Computed values

the tetragonal ordered In0.5Ga0.5N (102) surface [I-42d] was studied in r²SCAN+rVV10, where its ionization potential (IP) equals 5.61 eV.
the orthorhombic Ca3PbTe4 (201) surface [Cmmm] was studied in r²SCAN+rVV10, where its ionization potential (IP) equals 5.12 eV.
Within r²SCAN+rVV10, the tetragonal CaSb2O6 (100) surface [P4_2/mnm] is found to have an ionization potential (IP) of 8.16 eV.
Within r²SCAN+rVV10, the (10-12) surface of Mg2ZnO3 [P-3m1] is found to have an ionization potential (IP) of 5.22 eV.
The (100) surface of monoclinic Bi2O2(SO4) [P2_1/c] was studied in DFT (r2SCAN), where its ionization potential (IP) equals 6.82 eV.
Within r²SCAN+U+rVV10, the monoclinic GaCrO3 (001) surface [P2_1/m] is found to have an ionization potential (IP) of 6.37 eV.
Within r²SCAN+rVV10, the rhombohedral YSb3Te6 (0001) surface [R-3m] is found to have an ionization potential (IP) of 5.43 eV.
the hexagonal BaGeTeO6 (0001) surface [P-6c2] was studied in DFT (r2SCAN), where its ionization potential (IP) equals 4.18 eV.
the orthorhombic ordered MgTe0.75Se0.25 (010) surface [Pmn2_1] was studied in r²SCAN+rVV10, where its ionization potential (IP) equals 5.96 eV.
the monoclinic SrCaLaBiO6 (010) surface [Pc] was studied in DFT (r2SCAN), where its ionization potential (IP) equals 5.78 eV.
Within DFT (r2SCAN), the (100) surface of In2O3 [Pbcn] is found to have an ionization potential (IP) of 5.97 eV. As measured, In2O3 (Ia-3) has an ionisation energy of 8.15 eV.
Within DFT (r2SCAN), the (10-10) surface of LiCaGaF6 [P-31c] is found to have an ionization potential (IP) of 9.12 eV.